mBEEF predicts that the Sr₂Au₂Sb(100) surface (Immm) (11.4 Å thick) has a DOS within ~0.2 eV of E_F of 0.278 states/eV per atom. LDA predicts that the LaTa₂Fe₃(101) surface (P4/mmm) (11.6 Å thick) has a DOS within ~0.2 eV of E_F of 1.108 states/eV per atom. HISS predicts that Ti₃C (Immm) has a DOS within ~0.2 eV of E_F of 0.592 states/eV per atom and a Fermi velocity averaged over the Fermi surface of 3.693 10⁵ m/s. TM predicts that the Ta₂PtPd₄(100) surface (C2/m) (8.9 Å thick) has a DOS within ~0.2 eV of E_F of 0.657 states/eV per atom.